## freestanding Hf0.5Zr0.5O2 membrane with (211) faces and 5 cation layers, derived from the antipolar orthorhombic Pbca polymorph, indices based on a 10.0 × 5.2 × 5.1 Å unit cell, alternating Hf/Zr layers, 4 substitution(s) of 2 F for one O per 90 Å² on each side
r2SCAN+rVV10 results
remark: not checked against measurements
effective coordination number in cation layer 1 (counted from the face with the higher vacuum level): 6.4
effective coordination number in cation layer 2 (counted from the face with the higher vacuum level): 6.8
effective coordination number in cation layer 3 (counted from the face with the higher vacuum level): 6.8
effective coordination number in cation layer 4 (counted from the face with the higher vacuum level): 6.8
effective coordination number in cation layer 5 (counted from the face with the higher vacuum level): 6.4